DFT (LDA) run on BaSr3Cu2 [C2/m] finished: density of states within about 0.4 eV of the Fermi level = 0.706 states/eV per atom
HSE12s run on Nb2PtPd9 [P4/mmm], In substituting for Pd (site 3 of 4), 1 in 18 finished: density of states within about 0.4 eV of the Fermi level = 0.564 states/eV per atom
DFT (r2SCAN) run on L12 Pt3Al, Rh substituting for Al, 1 in 8 finished: density of states within about 0.4 eV of the Fermi level = 0.770 states/eV per atom
DFT (r2SCAN) run on Mg4Au3Bi [R-3m] finished: density of states within about 0.4 eV of the Fermi level = 0.262 states/eV per atom
DFT (LDA) run on MnGaGe [P4/nmm], Ag substituting for Mn, 1 in 8 finished: density of states within about 0.4 eV of the Fermi level = 0.666 states/eV per atom, spin polarisation near the Fermi level = -30.64 %, largest spin moment on one atom = 1.371 μB
DFT-PBEsol run on majindeite (Mg2Mo3O8), Te substituting for Mg (4-fold site), 1 in 4 (remark: doubtful: this method may have relaxed the cell to another structure than the given one) finished: density of states within about 0.4 eV of the Fermi level = 0.201 states/eV per atom
DFT-PBEsol run on Ni8In2Bi [P4/mmm] finished: density of states within about 0.4 eV of the Fermi level = 1.041 states/eV per atom
hybrid DFT (HSE06) run on Ti5In6 [C2/m], Nb substituting for Ti (site 2 of 3), 1 in 15 finished: density of states within about 0.4 eV of the Fermi level = 0.482 states/eV per atom